With RPBE on rescaled PBEsol geometries, we obtain for a foreign Ga atom on the (111) crystal face of copper [Fm-3m] (stepped (557) without reconstruction, close-packed A step with fourfold microfacet, 12.4 Å terrace width, 7.6 Å of step per Ga) (remark: the same calculation in r2SCAN+rVV10 missed its lab check; sensitive to the k-mesh; the binding is too near zero to tell its sign) a binding energy to the step (from its best terrace site to its best step site, positive if it gathers at steps) of 0.02 eV, a change in the step energy per length (on moving the Ga from the terrace to the step) of -3 meV/Å, a log10 of the ratio of its best step site's occupancy to its best terrace site's (dilute Boltzmann estimate at 25 °C) of 0.4, a log10 of the ratio of its best step site's occupancy to its best terrace site's (dilute Boltzmann estimate at 200 °C) of 0.2 and a log10 of the ratio of its best step site's occupancy to its best terrace site's (dilute Boltzmann estimate at 400 °C) of 0.2.